Simulation summary

DFT-PBEsol run on BaZnAlSi2 (I-4m2), neutral Ba vacancy, 25-atom cell, from the pure elements finished: formation enthalpy = 2.5 eV
hybrid DFT (HSE06) run on ZnAl2Se3Te (P1), neutral zinc-on-selenium antisite (site 3 of 3), 35-atom host supercell, chemical potentials taken from the elemental phases finished: formation enthalpy = 3.8 eV
DFT-PBEsol run on SrMg2Ir4Si4 (I-42m), neutral missing iridium atom, 33-atom host supercell, chemical potentials taken from the elemental phases finished: formation enthalpy = 2.5 eV
DFT (r2SCAN) run on KBiSSe (R3m), neutral missing selenium atom, 28-atom host supercell, chemical potentials taken from the elemental phases finished: formation enthalpy = 2.4 eV
MACE-MPA-0 (machine-learned potential) run on MgY4Te5 (I4/m), neutral native yttrium interstitial, 30-atom host supercell, chemical potentials taken from the elemental phases finished: formation enthalpy = 1.8 eV
vdW-DF3-opt2 run on MoNi7 (P-6m2), neutral molybdenum-on-nickel antisite (site 3 of 3), Mo-rich environment, 24 atoms per supercell (remark: doubtful: it includes the strain energy of another functional's geometry) finished: formation enthalpy = 0.4 eV
SCAN+rVV10 run on Cr5Ir (P4/mmm), neutral Ir vacancy, 24-atom cell, Cr-rich (remark: doubtful: it includes the strain energy of another functional's geometry) finished: formation enthalpy = 1.9 eV
DFT (r2SCAN) run on Ti4Rh3 (R-3), neutral missing titanium atom (next to 7 Rh and 1 Ti), Rh-rich environment, 28 atoms per supercell finished: formation enthalpy = 0.7 eV
DFT-PBEsol run on InGa3NAs3 (Pm), neutral In vacancy, 32-atom cell, from the pure elements finished: formation enthalpy = 2.1 eV
hybrid DFT (HSE06) run on Al7P3As3Sb (Imm2), neutral missing phosphorus atom (site 1 of 3), 28-atom host supercell, chemical potentials taken from the elemental phases (remark: doubtful: it includes the strain energy of another functional's geometry) finished: formation enthalpy = 4.3 eV
hybrid DFT (HSE06) run on RbKCd2As2 (P4mm), neutral native cadmium interstitial, 24-atom host supercell, chemical potentials taken from the elemental phases (remark: doubtful: it includes the strain energy of another functional's geometry) finished: formation enthalpy = 2.5 eV
hybrid DFT (HSE06) run on Zn5S2SeTe2 (R3m), neutral Zn vacancy (next to 3 S and 1 Se), 40-atom cell, from the pure elements (remark: doubtful: it includes the strain energy of another functional's geometry) finished: formation enthalpy = 4.1 eV
DFT (r2SCAN) run on Y6PdIn2 (P-62m), neutral boron interstitial defect, 27-atom host supercell, chemical potentials taken from the elemental phases finished: formation enthalpy = -0.1 eV
SevenNet-0 (machine-learned potential) run on Hf3ZrC2N2 (P4mm), neutral missing hafnium atom (site 1 of 3), 32-atom host supercell, chemical potentials taken from the elemental phases finished: formation enthalpy = 5.9 eV
hybrid DFT (HSE06) run on Hf3Co4Si4 (Immm), neutral missing cobalt atom, 33-atom host supercell, chemical potentials taken from the elemental phases (remark: doubtful: it includes the strain energy of another functional's geometry) finished: formation enthalpy = 1.4 eV
DFT (r2SCAN) run on Ag2GaAlO4 (I-4), neutral Ag vacancy (site 2 of 2), 32-atom cell, from the pure elements finished: formation enthalpy = 1.2 eV
DFT (r2SCAN) run on Mg2GdNi9 (R-3m), neutral missing magnesium atom, 36-atom host supercell, chemical potentials taken from the elemental phases (remark: doubtful: it includes the strain energy of another functional's geometry) finished: formation enthalpy = 2.5 eV
r2SCAN+SOC run on HfSn3S6Se2 (C2/m), neutral S-on-Se antisite, 24-atom cell, from the pure elements (remark: doubtful: it includes the strain energy of another functional's geometry) finished: formation enthalpy = -0.2 eV
TPSS run on RuGa2Al6 (P31m), neutral ruthenium-on-aluminum antisite (13-fold site), 27-atom host supercell, chemical potentials taken from the elemental phases (remark: doubtful: it includes the strain energy of another functional's geometry) finished: formation enthalpy = -0.1 eV
vdW-DF3-opt1 run on NbW3S7Se (Cm), neutral missing sulfur atom (site 6 of 7), 24-atom host supercell, chemical potentials taken from the elemental phases (remark: doubtful: it includes the strain energy of another functional's geometry) finished: formation enthalpy = 3.2 eV
SCAN run on TiNbGe (P-62m), neutral Nb vacancy, 27-atom cell, from the pure elements (remark: doubtful: it includes the strain energy of another functional's geometry) finished: formation enthalpy = 2.8 eV
r2SCAN+D4 run on Li3LuBr6 (C2), neutral Br vacancy (site 2 of 3), 30-atom cell, from the pure elements finished: formation enthalpy = 4.6 eV
hybrid DFT (HSE06) run on InGa5PAs5 (Pm), neutral fluorine interstitial defect, 24-atom host supercell, chemical potentials taken from the elemental phases (remark: doubtful: it includes the strain energy of another functional's geometry) finished: formation enthalpy = -1.3 eV
DFT-PBEsol run on Ga3Al4As7 (Cm), neutral missing aluminum atom (site 1 of 4), 28-atom host supercell, chemical potentials taken from the elemental phases (remark: doubtful) finished: formation enthalpy = 3.7 eV
rVV10 run on RbTaSBr4 (C2), neutral missing bromine atom (2-fold site), 28-atom host supercell, chemical potentials taken from the elemental phases finished: formation enthalpy = 2.9 eV
DFT-PBEsol run on RuWO5 (Pmma), neutral O vacancy (next to 2 O, 1 Ru and 2 W), 28-atom cell, from the pure elements finished: formation enthalpy = 3.8 eV
SOGGA run on KCuHfS3 (Cmcm), neutral missing copper atom, 36-atom host supercell, chemical potentials taken from the elemental phases (remark: doubtful: it includes the strain energy of another functional's geometry) finished: formation enthalpy = 1.4 eV
hybrid DFT (HSE06) run on Sc6Ga2O (Fm-3m), neutral scandium-on-gallium antisite, 36-atom host supercell, chemical potentials taken from the elemental phases (remark: doubtful: it includes the strain energy of another functional's geometry) finished: formation enthalpy = 2.0 eV
DFT (r2SCAN) run on PtPd9Bi2 (P4/mmm), neutral Pd vacancy (site 3 of 4), 24-atom cell, from the pure elements finished: formation enthalpy = 0.6 eV
DFT-PBEsol run on La2Au3ZnGa4 (P-4m2), neutral missing gold atom (4-fold site), 30-atom host supercell, chemical potentials taken from the elemental phases finished: formation enthalpy = 1.8 eV
BEEF-vdW run on Sr2NiCuAs2 (P-6m2), neutral copper-on-arsenic antisite (next to 3 Ni), 24-atom host supercell, chemical potentials taken from the elemental phases (remark: doubtful) finished: formation enthalpy = 2.6 eV
hybrid DFT (HSE06) run on FePd3 (I4/mmm), neutral Pd vacancy (site 3 of 3), 32-atom cell, Pd-rich (remark: doubtful: it includes the strain energy of another functional's geometry) finished: formation enthalpy = 1.5 eV